First-principles data

free-standing Hf0.5Zr0.5O2 slab (parent phase: monoclinic P21/c, orientation: (011), cation layers: 8), alternating planes of hafnium and zirconium, uptake of 3 NH3 per 38 Å² cell on each face
functional: r2SCAN+rVV10
remark: not checked against measurements; sensitive to the arrangement of H
mean cation Bader charge QB in cation layer 7 from the higher-vacuum-level side: 2.66 e
mean cation Bader charge QB in cation layer 8 from the higher-vacuum-level side: 2.64 e